Compound, Symmetry, Functional, Result
triclinic Ta2Te4O13, P-1, r²SCAN, shortest Te–O bond length 1.86 Å; shortest Ta–O bond length 1.91 Å
hexagonal Ni4PtSn, P6/mmm, r²SCAN, nearest-neighbour Ni–Ni distance 2.38 Å; shortest Pt–Sn bond length 2.63 Å
rhombohedral CsZn2CrBr8, R-3, r2SCAN+U+rVV10, shortest Zn–Br bond length 2.33 Å; shortest Cr–Br bond length 2.52 Å; shortest Cs–Br bond length 3.77 Å
monoclinic Fe7Co, P2/m, r²SCAN, shortest Fe–Co bond length 2.44 Å; nearest-neighbour Fe–Fe distance 2.46 Å
trigonal RbTlNpF6, P-31c, r²SCAN, shortest Np–F bond length 2.17 Å; shortest Tl–F bond length 2.79 Å; shortest Rb–F bond length 2.86 Å
tetragonal La4Y3Mg, P4/mmm, r²SCAN, shortest La–Mg bond length 3.45 Å; shortest La–Y bond length 3.63 Å
Co4Ni15Ga, P4/mmm, r²SCAN, shortest Co–Ni bond length 2.46 Å; shortest Ni–Ga bond length 2.47 Å
orthorhombic K2NaLiTe2, Ibam, r2SCAN+rVV10, shortest Li–Te bond length 2.90 Å; shortest Na–Te bond length 3.06 Å; shortest K–Te bond length 3.52 Å
NaMgScBr6, P-31c, r2SCAN+rVV10, shortest Sc–Br bond length 2.65 Å; shortest Mg–Br bond length 2.66 Å; shortest Na–Br bond length 2.94 Å
hexagonal DyV6Sn6, P6/mmm, r²SCAN, nearest-neighbour V–V distance 2.74 Å; shortest V–Sn bond length 2.78 Å; shortest Dy–Sn bond length 3.03 Å
rhombohedral Li2PbUO6, R3, r²SCAN, shortest Li–O bond length 1.98 Å; shortest U–O bond length 2.07 Å; shortest Pb–O bond length 2.15 Å
tetragonal Y2NiGa12, P4/nbm, r²SCAN, nearest-neighbour Ga–Ga distance 2.40 Å; shortest Ni–Ga bond length 2.46 Å; shortest Y–Ga bond length 3.10 Å
YSiO2N, Cmcm, r²SCAN, shortest Si–O bond length 1.64 Å; shortest Si–N bond length 1.69 Å; shortest Y–O bond length 2.24 Å
tetragonal BaCaBi, P4/nmm, r2SCAN+rVV10, shortest Ca–Bi bond length 3.37 Å; shortest Ba–Bi bond length 3.68 Å
Ti4C, R-3m, r²SCAN, shortest Ti–C bond length 2.10 Å; nearest-neighbour Ti–Ti distance 2.84 Å
tetragonal Pd12Ag3Al, P4/mmm, r²SCAN, shortest Pd–Al bond length 2.69 Å; nearest-neighbour Pd–Pd distance 2.69 Å; shortest Pd–Ag bond length 2.79 Å